Computed values

Compound, Symmetry, Method, Result
FeTa3(PO4)6, R3, r2SCAN+U, mean Bader charge (Fe) 2.14 e; mean Bader charge (Ta) 3.18 e; mean Bader charge (P) 3.92 e; mean Bader charge (O) -1.47 e
Pt5RuZr2, No. 55, DFT (r2SCAN), plasma frequency 3.61 eV; rms Fermi velocity 3.74 ×10⁵ m/s; resistivity times mean free path 15.9 ×10⁻¹⁶ Ω m²; lowest plasma frequency 3.40 eV; highest plasma frequency 3.85 eV; resistivity times mean free path along best axis 15.2 ×10⁻¹⁶ Ω m²
Ag2BaBi2, No. 11, r2SCAN+rVV10, reflectance (450 nm) 47 %; reflectance (550 nm) 44 %; reflectance (633 nm) 42 %; reflectance (650 nm) 42 %
Sc2Si, No. 189, DFT (r2SCAN), shear modulus 52.9 GPa; Young's modulus 132 GPa; Poisson ratio 0.24; density 3.21 g/cm³; hydrostatic bulk modulus 85.0 GPa; universal anisotropy index 0.36
AsBr3F6, No. 2, r2SCAN+rVV10, distance to the next valence band 0.02 eV
BrF5Hg, No. 15, r2SCAN+rVV10, calculated band gap 2.29 eV
Ir2La3, No. 167, DFT (r2SCAN), reflectance (450 nm) 48 %; reflectance (550 nm) 45 %; reflectance (633 nm) 40 %; reflectance (650 nm) 40 %
AsCsRb2, No. 194, r2SCAN+rVV10, energy above hull 40 meV/atom; cohesive energy 1.78 eV/atom; density 3.57 g/cm³
Be2Br8KNp, No. 148, r2SCAN+rVV10, formation energy -1.50 eV/atom
As3NaSi3, No. 55, DFT (r2SCAN), electron mass (along c) 0.28 m_e; electron mass (along a) 1.1 m_e; electron mass (along b) 1.7 m_e
B4Nb3Ru10Y3, No. 38, DFT (r2SCAN), "electrons per atom (filled shells, Y 4d) 2.1; band centre from the Fermi level (filled shells, Y 4d) -2.44 eV; electrons per atom (filled shells, Nb 4d) 3.9; band centre from the Fermi level (filled shells, Nb 4d) -2.74 eV; electrons per atom (filled shells, Ru 4d) 7.3; band centre from the Fermi level (filled shells, Ru 4d) -2.48 eV"
CaCu8Sc3, No. 156, DFT (r2SCAN), colour CIELAB (L*) 79; colour CIELAB (a*) 3; colour CIELAB (b*) 4; colour CIELAB (C*) 5